Simulation summary

BaSrOSe (P4/mmm) | MACE-MPA-0+D3(BJ) (machine-learned potential) | minimum optical phonon frequency ω_min at the Γ point (imaginary modes negative) -142.2 1/cm
InBNP (P3m1), at 12 GPa | DFT-PBE | minimum optical phonon frequency ω_min at the Γ point (imaginary modes negative) 122.3 1/cm
Sc2InN3 (Immm, orthorhombic), +2.25% shear strain between [100] and [010] | DFT-PBEsol | minimum optical phonon frequency ω_min at the Γ point (imaginary modes negative) 134.6 1/cm
B2AlSb3 (Imm2) | DFT-PBEsol | minimum optical phonon frequency ω_min at the Γ point (imaginary modes negative) 54.14 1/cm
magnesium germanium nitride (P3m1, trigonal) | SevenNet-l3i5 (machine-learned potential) | minimum optical phonon frequency ω_min at the Γ point (imaginary modes negative) 151.3 1/cm
ordered Zr0.5Ti0.5N (P-6m2, hexagonal), -1.5% biaxial strain in the (0001) plane | DFT (LDA) | minimum optical phonon frequency ω_min at the Γ point (imaginary modes negative) 229.9 1/cm
Sn3S2Te (P-3m1, trigonal) | DFT (LDA) | minimum optical phonon frequency ω_min at the Γ point (imaginary modes negative) -49.71 1/cm
PtPdSi (F-43m), on the lattice of PtNiSi | DFT-PBE | minimum optical phonon frequency ω_min at the Γ point (imaginary modes negative) 212.3 1/cm
Ti2N2FBr, sheet, +1% biaxial strain in its plane | PET-OMat-S (machine-learned potential) | minimum optical phonon frequency ω_min at the Γ point (imaginary modes negative) -122.9 1/cm
ordered InP0.75Sb0.25 (Cm, monoclinic) | DFT-PBEsol | minimum optical phonon frequency ω_min at the Γ point (imaginary modes negative) 37.59 1/cm
Hg3SSeTe (P3m1, trigonal) | Stillinger-Weber (force field) | minimum optical phonon frequency ω_min at the Γ point (imaginary modes negative) 21.19 1/cm
NaBr2Cl (P4/mmm) | PET-MAD-S 1.6 (machine-learned potential) | minimum optical phonon frequency ω_min at the Γ point (imaginary modes negative) 22.88 1/cm